wurtzite AlN (P63mc), Sc on Al's site next to interstitial N, charge 0, spin 1/2, about Cs symmetry, nucleus: N with 4 Al at 1.87 to 1.90 Å, 2.74 Å from the atom with the most spin, mean of 2 alike by DFT-HSE06 (remark: the sign means little, as η is near 1) → ¹⁴N nuclear quadrupole coupling constant 0.30 MHz, nuclear quadrupole coupling asymmetry η 0.98
wurtzite GaN (P63mc), Al on Ga's site next to B on Ga's site, charge +1, spin 1/2, about Cs symmetry, nucleus: N with 1 Al at 1.89 Å and 3 Ga at 1.95 to 1.96 Å, 2.89 Å from the atom with the most spin by r2SCAN on HSE06 geometries → ¹⁴N nuclear quadrupole coupling constant -0.79 MHz, net spin within the atom's Voronoi cell 0.046 electrons
cubic boron nitride (F-43m, No. 216), point defect B<sub>N</sub>, charge +3, spin 1/2, about C1 symmetry, nucleus: N with 4 B at 1.55 to 1.58 Å, 2.02 Å from the atom with the most spin by r2SCAN on HSE06 geometries (remark: this charge is never the stable one) → ¹⁴N nuclear quadrupole coupling constant 0.80 MHz, net spin within the atom's Voronoi cell 0.107 electrons
β-silicon nitride, point defect Pd<sub>Si</sub>, charge 0, spin 1, about C1 symmetry, nucleus: N with 2 Si at 1.71 to 1.72 Å and 1 Pd at 1.88 Å, 1.88 Å from the atom with the most spin by r2SCAN on HSE06 geometries (remark: the ground state is unsure) → ¹⁴N nuclear quadrupole coupling constant 2.38 MHz, net spin within the atom's Voronoi cell 0.295 electrons